DFT results

formula	case	method	remark	¹¹⁵In quadrupole coupling C_Q (eQV_zz/h) [MHz]
amorphous In-Ga-Zn oxide (In:Ga:Zn = 5:1:3)	In atom (bonded to 5 O; 3.89 Å from the defect) at an O vacancy with one H 3.8 Å away (charge -1; as H on metal; the missing O was bonded to 1 Ga and 2 Zn; the metals nearest to the vacant site are In at 1.6 Å, In at 1.8 Å, Zn at 1.9 Å, Zn at 3.5 Å and In at 3.6 Å)	LAK on r²SCAN geometries	such values missed their lab check, which had only other elements; a learned potential made the glass; it may ionize in a larger cell; metals trap two of the electrons, and in HSE06 such forms are almost never as stable as charge +1	-190